DFT results

When SbAsO5 (C2/c) is calculated with PBE, the density is 4.695 g/cm³, the mean distance to the nearest neighbour is 1.787 Å, the lattice constant a is 6.852 Å, the lattice constant b is 8.714 Å, the lattice constant c is 7.218 Å and the β of the conventional cell is 114.7 °.

When Sc2In3AlN6 (P2/m) is calculated with r2SCAN, the density is 6.496 g/cm³, the mean distance to the nearest neighbour is 2.211 Å, the lattice constant a is 5.548 Å, the lattice constant b is 3.207 Å, the lattice constant c is 7.835 Å and the β of the conventional cell is 90.16 °.

We ran PBE on tetragonal Ga$_{2}$CaSi$_{2}$ (No. 139) and found that its density is 3.902 g/cm³, its mean distance to the nearest neighbour is 2.686 Å, its lattice constant a is 4.563 Å, its lattice constant c is 9.636 Å, its mean distance from Ga to its 5 nearest neighbours is 2.547 Å and its mean distance from Si to its 5 nearest neighbours is 2.693 Å.

We ran PBE on CsRbCaZnBr6 (F-43m) and found that its density is 3.920 g/cm³, its mean distance to the nearest neighbour is 2.931 Å, its lattice constant a is 11.08 Å, its mean distance from Cs to its 12 nearest neighbours is 3.920 Å and its mean distance from Rb to its 12 nearest neighbours is 3.920 Å.

When orthorhombic GeC$_{2}$Si$_{5}$ (No. 38) is calculated with PBEsol, the density is 3.331 g/cm³, the mean distance to the nearest neighbour is 2.050 Å, the lattice constant a is 3.343 Å, the lattice constant b is 6.953 Å, the lattice constant c is 10.17 Å and the mean distance from Ge to its 4 nearest neighbours is 2.323 Å.

When monoclinic Al$_{2}$B$_{2}$PN$_{3}$ (No. 6) is calculated with PBEsol, the density is 3.213 g/cm³, the mean distance to the nearest neighbour is 1.733 Å, the lattice constant a is 5.074 Å, the lattice constant b is 2.813 Å, the lattice constant c is 5.382 Å and the β of the conventional cell is 91.37 °.

When monoclinic InGaBAl$_{3}$P$_{6}$ (No. 8) is calculated with PBEsol, the density is 3.286 g/cm³, the mean distance to the nearest neighbour is 2.247 Å, the lattice constant a is 14.23 Å, the lattice constant b is 3.775 Å, the lattice constant c is 9.018 Å and the β of the conventional cell is 105.5 °.

We ran r2SCAN on monoclinic Ga$_{5}$In$_{2}$AlAs$_{8}$ (No. 8) and found that its density is 5.183 g/cm³, its mean distance to the nearest neighbour is 2.471 Å, its lattice constant a is 13.55 Å, its lattice constant b is 4.083 Å, its lattice constant c is 14.17 Å and its β of the conventional cell is 99.98 °.